Calculated properties

[PBEsol] Y₃Pt(100) surface (Pnma, no. 62), film thickness 3.5 Å: work function φ = 2.74 eV
[HSE06] Mg₂InBi(100) surface (Pmmn, no. 59), film thickness 13.3 Å (remark: doubtful: the cells may differ in a second way, such as a distortion that only some of them made, so their differences needn't come from the stated change): work function φ = 3.83 eV
[LDA] LaPd2SbP (P4/nmm), (100) surface, 6.7 Å film: work function φ = 4.32 eV
[HSEsol] MoRuGe, (11-20) film, about 8 Å thick (on the ordered crystal's own axes), with Pd for the outermost Ru: work function φ = 4.77 eV
[r²SCAN+SOC] TaWGe (P-62m), (10-10) surface, 18.3 Å film: work function φ = 4.62 eV
[MS0] SrInN, (100) slab, ≈10-Å-thick layer, indices in the ordered crystal's lattice basis: work function φ = 2.95 eV
[r2SCAN] Sc₃RhPd₂Ga₃(101̄0) surface (P6̄2m, no. 189), film thickness 6.3 Å: work function φ = 3.60 eV
[r2SCAN] ZrTi₄Ir(100) surface (C2/m, no. 12), film thickness 16.1 Å: work function φ = 3.49 eV